Simulation summary

Crystal, Space group, Theory, Volume [Å3/atom]
Cs5 Ge1 H3 N2 O3, C2/m, r2SCAN, 21.6
Ca2FeRh4B4, Fmmm, PBEsol, 12.9
Sc2 Se1 Te2, Cmc21, r2SCAN+rVV10, 27.9
Mg1 N1 P1 S2, Cmc21, r2SCAN+rVV10, 20.0